Computed values

formula	symmetry	method	plasma energy ħω_p calculated with r2SCAN, including any SOC shift [eV]
orthorhombic Y2InSn3	Cmmm	the bands' velocities (r²SCAN, with PBEsol's spin-orbit correction)	4.97
LiHg2	I4/mmm	the bands' velocities (r²SCAN, with PBEsol's spin-orbit correction)	6.09
orthorhombic Th5GeAs4	Immm	the bands' velocities (r²SCAN, with PBEsol's spin-orbit correction)	4.65
rhombohedral Lu2C	R-3m	the bands' velocities (r²SCAN, with PBEsol's spin-orbit correction)	1.99
tetragonal SrLa4Te5	I4/mmm	the bands' velocities (r²SCAN, with PBEsol's spin-orbit correction)	4.01
orthorhombic Sc3IrO	Cmcm	the bands' velocities (r²SCAN, with PBEsol's spin-orbit correction)	2.04
rhombohedral Sc2BiSe	R-3m	the bands' velocities (r²SCAN, with PBEsol's spin-orbit correction)	3.58
Hf2AlC MAX phase	-	the bands' velocities (r²SCAN, with PBEsol's spin-orbit correction)	4.22